Simulation summary

According to ωB97M-V with measured sublimation enthalpies, the reaction WCl5(g) + 5 Zn(C2H5)2(g) → W(s) + 5 Zn(C2H5)Cl(g) + 5 C2H4(g) + 5/2 H2(g) (remark: this method missed its lab check) has a change in enthalpy on reaction, ΔH, at 298 K of -1.58 eV.